First-principles data

Crystal; Functional; Shortest distance to an Fe atom at the transition state of the lowest-barrier hop [Å]; Saddle-point height over the outermost atom of the clean surface, lowest-energy hopping path [Å]; Bader charge at the saddle point of the lowest-barrier hop [e]; Absolute value of the Hirshfeld-projected spin moment on the adatom, easiest-hop TS [μ_B]
Au_1 on Fe(100); RPBE; 2.56; 2.19; -0.53; 0.20